We ran PBEsol on Sn2TiZrO6 (P4/mmm, No. 123) and found that its formation energy from the elements is -2.3 eV per atom.

When CdZnSn2O6 (R3, No. 146) (R3 atomic arrangement with 50% mixed pairs) is calculated with r2SCAN+rVV10, the formation energy from the elements is -1.7 eV per atom.

We ran PBE+D3(BJ) on HfMoSe4 (P-3m1, No. 164) and found that its formation energy from the elements is -0.9 eV per atom.

When NbPbC2 (P-3m1) is calculated with rev-vdW-DF2 (remark: doubtful: it includes the strain energy of another functional's geometry), the formation energy from the elements is 0.8 eV per atom.

When GdNi10Si2 (Immm) is calculated with PBE+U, the formation energy from the elements is -0.4 eV per atom.

When Zr2N2O (P21/m, No. 11) (starting from the P21/m structure) is calculated with SevenNet-l3i5 (machine-learned potential), the formation energy from the elements is -2.0 eV per atom.

We ran rSCAN on ScBiAl2O6 (P-3m1) (remark: doubtful: it includes the strain energy of another functional's geometry) and found that its formation energy from the elements is -2.9 eV per atom.

We ran PBEsol on FeIr2Sn3 (Cmmm, No. 65) and found that its formation energy from the elements is -0.1 eV per atom.

When ScFe3Co8Ga4 (R-3m) is calculated with PBE, the formation energy from the elements is -0.3 eV per atom.

When RbCsMg2F6 (P4/mmm) is calculated with PET-MAD-S 1.6 (machine-learned potential), the formation energy from the elements is -3.5 eV per atom.

We ran SCAN on AgTe3 (Im-3m) (remark: doubtful: it includes the strain energy of another functional's geometry) and found that its formation energy from the elements is 0.0 eV per atom.

We ran SCAN on TiZrTe4 (P2/m) (remark: doubtful: it includes the strain energy of another functional's geometry) and found that its formation energy from the elements is -0.8 eV per atom.

We ran r²SCAN on TiWO5 (I4mm, No. 107) and found that its formation energy from the elements is -2.6 eV per atom.

We ran PBE on Li2LuInI6 (Fm-3m, No. 225) and found that its formation energy from the elements is -0.9 eV per atom.

When Zn3Hg3S3TeSe2 (P31m, No. 157) is calculated with AM05, the formation energy from the elements is -0.5 eV per atom.

When Al4PBi2Sb (Pmm2, No. 25) is calculated with PBE (remark: doubtful: it includes the strain energy of another functional's geometry), the formation energy from the elements is -0.1 eV per atom.